Calculated properties

| compound | symmetry | case | method | remark | result |
|---|---|---|---|---|---|
| 1T-PdSe$_2$ | - | - | r2SCAN+rVV10 | - | density of states within about 0.2 eV of the Fermi energy 0.378 states/eV per atom; mean Fermi velocity ⟨v$_F$⟩ 4.991 10⁵ m/s |
| ZnRuZr$_2$ | #123 | - | r2SCAN+D3(BJ)-ATM | - | density of states within about 0.2 eV of the Fermi energy 0.396 states/eV per atom |
| (0001) Sn$_3$Pd$_2$ surface | #194 | film 19.5 angstroms in thickness | r2SCAN+SOC | - | density of states within about 0.2 eV of the Fermi energy 0.420 states/eV per atom |
| (001) AgV$_4$S$_8$ surface | #119 | film 9.6 angstroms in thickness | DFT (PBEsol) | - | density of states within about 0.2 eV of the Fermi energy 0.569 states/eV per atom; spin polarization around the Fermi energy -15.26 %; largest local magnetic moment (spin contribution) 0.539 Bohr magnetons |
| ordered W$_{0.5}$Mo$_{0.5}$ | - | slab model of the (100) surface, approximately 8 Å thick, with Ta on the outermost Mo sites | DFT (PBEsol) | - | density of states within about 0.2 eV of the Fermi energy 0.882 states/eV per atom |
| (100) Zn$_6$Cu$_2$Mn surface | #12 | film 10.5 angstroms in thickness | HSE06 hybrid DFT | not the ground state | density of states within about 0.2 eV of the Fermi energy 0.312 states/eV per atom; spin polarization around the Fermi energy -10.59 %; largest local magnetic moment (spin contribution) 4.159 Bohr magnetons |
| VBaS$_3$ | - | slab model of the (110) surface, approximately 11 Å thick, with Te on the outermost S sites | r2SCAN meta-GGA | - | density of states within about 0.2 eV of the Fermi energy 0.516 states/eV per atom; spin polarization around the Fermi energy 76.99 %; largest local magnetic moment (spin contribution) 1.026 Bohr magnetons |
| InAu$_2$Lu$_2$ | #127 | - | HISS | doubtful | density of states within about 0.2 eV of the Fermi energy 0.443 states/eV per atom |
| (101) AlZn$_4$Sc$_5$ surface | #123 | film 9.7 angstroms in thickness | DFT (PBEsol) | - | density of states within about 0.2 eV of the Fermi energy 1.090 states/eV per atom |
| (010) Al$_8$Ir$_2$Ge surface | #12 | film 14.2 angstroms in thickness | rev-vdW-DF2 | - | density of states within about 0.2 eV of the Fermi energy 0.332 states/eV per atom |
| (110) InNbTi$_2$ surface | #123 | film 4.7 angstroms in thickness | r2SCAN meta-GGA | - | density of states within about 0.2 eV of the Fermi energy 1.363 states/eV per atom |
| NiAu5 | - | (100) film, about 13 Å thick ({100} on the underlying tetragonal axes), with Zn for the outermost Au | MGGAC | - | density of states within about 0.2 eV of the Fermi energy 0.412 states/eV per atom |
| (10$\bar{1}$1) GaZn$_8$Ni$_6$ surface | #148 | film 11.1 angstroms in thickness | DFT (PBEsol) | - | density of states within about 0.2 eV of the Fermi energy 0.525 states/eV per atom |
| Cu$_2$Y$_2$O$_5$ | #12 | - | r2SCAN+rVV10+SOC | - | density of states within about 0.2 eV of the Fermi energy 0.281 states/eV per atom |
| MgLaCu | P-62m | - | r2SCAN meta-GGA | - | density of states within about 0.2 eV of the Fermi energy 0.834 states/eV per atom |
| (001) PtIrCa$_4$ surface | #15 | film 10.5 angstroms in thickness | DFT-LDA | - | density of states within about 0.2 eV of the Fermi energy 0.506 states/eV per atom |
| Ba2YS3 | - | (10-10) film, about 14 Å thick (on the ordered crystal's own axes), with Pb for the outermost Ba | r2SCAN meta-GGA | - | density of states within about 0.2 eV of the Fermi energy 0.335 states/eV per atom |
| Ir$_4$RuY$_5$ | #123 | - | r2SCAN+SOC | doubtful | density of states within about 0.2 eV of the Fermi energy 0.439 states/eV per atom |
| (110) LaMg$_8$ surface | #139 | film 20.3 angstroms in thickness | HSE06 hybrid DFT | - | density of states within about 0.2 eV of the Fermi energy 0.442 states/eV per atom |
| (100) NbCs$_2$Cl$_4$I$_2$ surface | #139 | film 7.7 angstroms in thickness | HSE06 hybrid DFT | - | density of states within about 0.2 eV of the Fermi energy 0.592 states/eV per atom |
| GaIn$_2$Mg$_3$ | - | slab model of the (010) surface, t$_{film}$ ≈ 14 Å, surface ∥ parent {110}_tet, Pb replacing the outermost Ga | TM | doubtful | density of states within about 0.2 eV of the Fermi energy 0.459 states/eV per atom |
| PdTi$_4$ | #139 | - | r2SCAN+SOC | - | density of states within about 0.2 eV of the Fermi energy 1.278 states/eV per atom |
| (11$\bar{2}$0) InCuPd$_2$ surface | #156 | film 4.4 angstroms in thickness | DFT (PBEsol) | - | density of states within about 0.2 eV of the Fermi energy 0.909 states/eV per atom |
| (110) Ga$_5$FeRu$_4$ surface | #123 | film 6.3 angstroms in thickness | r2SCAN meta-GGA | - | density of states within about 0.2 eV of the Fermi energy 0.674 states/eV per atom; spin polarization around the Fermi energy -33.65 %; largest local magnetic moment (spin contribution) 3.056 Bohr magnetons |
| Ti4CrGe3 | I4/mcm | (101) surface, 8.8 Å film | HSE12s | - | density of states within about 0.2 eV of the Fermi energy 0.561 states/eV per atom |
| AlNiCa | - | slab model of the (010) surface, roughly 8 angstroms thick, using the ordered phase's crystallographic axes, outermost nickel atoms replaced by palladium | r2SCAN meta-GGA | - | density of states within about 0.2 eV of the Fermi energy 0.378 states/eV per atom |
| CoAl6Ge2 | P-62m | - | HISS | - | density of states within about 0.2 eV of the Fermi energy 0.151 states/eV per atom |
| (110) Ru$_2$Ti$_3$ surface | #123 | film 8.6 angstroms in thickness | HSE12 | - | density of states within about 0.2 eV of the Fermi energy 0.453 states/eV per atom |
| (110) Ni$_3$IrB$_2$ surface | #12 | film 10.1 angstroms in thickness | HISS | - | density of states within about 0.2 eV of the Fermi energy 0.321 states/eV per atom |
| InZr$_3$ | - | slab model of the (0001) surface, approximately 10 Å thick, with Al on the outermost In sites | DFT-LDA | - | density of states within about 0.2 eV of the Fermi energy 1.516 states/eV per atom |
| Ti$_2$HfSb | - | slab model of the (001) surface, roughly 8 angstroms thick, using the ordered phase's crystallographic axes, outermost titanium atoms replaced by niobium | r2SCAN meta-GGA | - | density of states within about 0.2 eV of the Fermi energy 0.915 states/eV per atom |
| (001) Pt$_8$Ta surface | #139 | film 7.8 angstroms in thickness | DFT-LDA | - | density of states within about 0.2 eV of the Fermi energy 1.084 states/eV per atom |